First-principles data

Q: What does r2SCAN give for a neutral Pt-on-La antisite in Mg2LaPt2 (P4/mmm) (30-atom cell, from the pure elements)?
A: The defect formation energy is 2.62 eV.

Q: What does rVV10 give for a neutral Te vacancy (site 7 of 8) in V2WMoTe8 (P3m1) (48-atom cell, from the pure elements)?
A: The defect formation energy is 1.17 eV.

Q: What does HSE06+D3(BJ) give for trigonal Zr3S2Se4 (P3m1)?
A: The energy of formation is -1.65 eV per atom.

Task: estimate the HISS result for hexagonal IrCu3 (P63/mmc).
Answer: density of states within about 0.2 eV of the Fermi level 0.441 states/eV per atom

Q: What does HSE06 give for orthorhombic Ca2Pd2Cu (Immm)?
A: The density of states within about 0.4 eV of the Fermi level is 0.279 states/eV per atom.

Q: What does HSE06+D3(BJ) give for a P_S center (site 1 of 6) in trigonal WVS3Se (P3m1) (1 out of 18)?
A: The density of states within about 0.4 eV of the Fermi level is 0.118 states/eV per atom, the spin polarisation near the Fermi level is -0.30 %, the net spin moment of the cell is 6.083 μB and the largest spin moment on one atom is 1.060 μB.

Task: estimate the PBEsol result for rhombohedral TmC3O6H3 (R3m).
Answer: lattice constant a 10.34 Å and lattice constant c 3.900 Å

Q: What does HSE06 give for I substituting for Se in CdZn5SeTe5 (P3m1) (1 in 4) (remark: doubtful)?
A: The calculated widest gap near the Fermi level is 1.187 eV, the net spin moment of the cell is 0.500 μB and the largest spin moment on one atom is 0.026 μB.